DFT results

Compound, Case, Theory, Remark, E_vac − E_VBM [eV]
Sb2Se2Te, "isolated sheet, biaxial strain ε∥ = +3%", HSE06@PBE, doubtful, 5.45
ScGe2SbS5, "sheet, -2% biaxial strain in its plane", DFT-HSE06, doubtful, 6.40
GeSb2SeTe3, "isolated sheet, biaxial strain ε∥ = +1%", DFT-PBEsol, doubtful, 4.81
CrCl3, "isolated sheet, biaxial strain ε∥ = +1%", DFT-HSE06, -, 8.43